Calculated properties

* BiAtBr4 [C2/c]: r²SCAN+rVV10 mean Bader effective charge QB of Bi 1.51 e, mean Bader effective charge QB of At 0.32 e, mean Bader effective charge QB of Br -0.46 e
* NaTlBr4 [Cmcm, No. 63]: r²SCAN+rVV10 shifted to the HSE06 gap zero-frequency electronic refractive index 1.96, high-frequency dielectric constant ε∞ 3.83, real part of the complex refractive index at 589 nm 2.08, Δn(λ → ∞) 0.110, birefringence value (Δn) at λ = 589 nm 0.126, direct-transition absorption onset at α = 1 × 10⁴ cm⁻¹ 2.73 eV
* KSrMnCl5 [C2/c, No. 15]: r²SCAN+U+rVV10 effective mass of electrons along the crystallographic b axis 0.45 m₀, CB effective mass me* at 10° from the a* direction 0.46 m₀, electron effective mass me* at 10° from c 0.50 m₀
* BaHgP2O7 [P-1]: HSE06 calculated energy gap 3.99 eV
* SrIrIn3Ga [Pmma, No. 51]: r²SCAN resistivity × MFP, worst axis 75.4 ×10⁻¹⁶ Ω m²
* BaCa2Al [P4/mmm]: r²SCAN intraband plasma frequency 3.26 eV, Fermi velocity vF (rms) 4.83 ×10⁵ m/s, ρ·λ 24.9 ×10⁻¹⁶ Ω m², lowest plasma frequency ωp 1.07 eV, maximum plasma frequency 3.92 eV, product of resistivity and electron mean free path along the most favourable axis 17.4 ×10⁻¹⁶ Ω m²
* YAg3Co4O12 [Im-3, No. 204]: r²SCAN + spin-orbit coupling magnitude of the valence-band spin splitting 0.00 meV, k-linear spin-splitting coefficient of the valence band 0.00 eV Å, CB spin splitting 0.00 meV, spin-splitting parameter α of the conduction band 0.00 eV Å
* CaBeF4 [I41/a, No. 88]: r²SCAN splitting of the top two valence bands 0.00 eV